Calculated properties

an N vacancy near the interface of SiO2 on Si3N4 (model 2), 4.9 Å into the amorphous Si3N4 from interface 2, at a site bonded to 3 Si | HISS (remark: one site in one model; a metastable level in HSE06; not converged with the cell's size; the same calculation in HSE06 missed its lab check) | (+1/0) charge transition level above the VBM of amorphous Si₃N₄: 3.28 eV | (0/-1) charge transition level above the VBM of amorphous Si₃N₄: 2.51 eV | (-2/-3) charge transition level above the VBM of amorphous Si₃N₄: 3.65 eV